Calculations on the substitutional-interstitial Ti-B pair (Ti on the Cu site) in Cu (Fm-3m) (4.09 Å pair in a 108-site cell, 1 host atom common to both first shells, B–Cu coordination number 6) with r2SCAN (remark: not checked against measurements; the lone B has another site of nearly the same energy) yield an Eb (positive if bound) of -0.016 eV.

With r2SCAN, we obtain for the substitutional-interstitial Cu-O pair (Cu on the Al site) in Al (Fm-3m) (108-site supercell, pair separation 3.33 Å, 2 common host neighbors, O coordinated by 4 Al) (remark: not checked against measurements; may not be converged with the k-mesh) an Eb (positive if bound) of 0.029 eV.

With rev-vdW-DF2 on r²SCAN+rVV10 geometries, we obtain for lone Au atom on a substrate-free pristine 1T-TiS2 single layer (remark: the same calculation in r2SCAN+rVV10 missed its lab check) a depth of the deepest binding site below the free-atom energy (positive if bound) of 1.68 eV and an energy of the transition state for crossing the sheet, with the free atom as zero of 0.31 eV.

Calculations on one Co atom on free-standing graphene with a divacancy whose 4 rim atoms each carry one H with rev-vdW-DF2 on r²SCAN+rVV10 geometries (remark: the same calculation in r2SCAN+rVV10 missed its lab check) yield a depth of the deepest binding site below the free-atom energy (positive if bound) of 2.40 eV, an energy of the transition state for crossing the sheet, with the free atom as zero of -1.06 eV, a most favorable site energy, adatom on the perfect sheet as reference of -1.62 eV and an ETS for penetration vs. adatom on the pristine sheet of -0.28 eV.